1. ScGe2 in Cmcm, +1.2% uniaxial strain along [001]: MS1 D(E) averaged from about 0.2 eV below to about 0.2 eV above EF 0.380 states/eV per atom
2. Mo4V2C3 in P31m: LDA D(E) averaged from about 0.2 eV below to about 0.2 eV above EF 0.499 states/eV per atom
3. ZrHfRu2 in Fm-3m, on the lattice of ZrNbRu2: HISS D(E) averaged from about 0.2 eV below to about 0.2 eV above EF 0.155 states/eV per atom, average band velocity magnitude at EF 4.628 10⁵ m/s
4. PdAuNiSn in P3m1: SCAN+rVV10 D(E) averaged from about 0.2 eV below to about 0.2 eV above EF 0.469 states/eV per atom, average band velocity magnitude at EF 4.975 10⁵ m/s
5. B2 FeSi: MS0 D(E) averaged from about 0.2 eV below to about 0.2 eV above EF 0.083 states/eV per atom
6. BaFe2PAs in I4mm, -1.5% uniaxial strain along [100]: WC D(E) averaged from about 0.2 eV below to about 0.2 eV above EF 0.610 states/eV per atom
7. Co5As in Cmmm: HSE06 (remark: doubtful: the cell isn't fully relaxed) D(E) averaged from about 0.2 eV below to about 0.2 eV above EF 0.377 states/eV per atom, spin polarisation near the Fermi level -47.09 %, largest local magnetic moment (spin contribution) 2.133 μ_B
8. YIrP2 in I-4m2: HSE06 D(E) averaged from about 0.2 eV below to about 0.2 eV above EF 0.335 states/eV per atom, average band velocity magnitude at EF 6.060 10⁵ m/s, G_VRH 69.99 GPa, E_Hill 181.5 GPa, elastic tensor component C11 196.2 GPa, elastic tensor component C12 108.2 GPa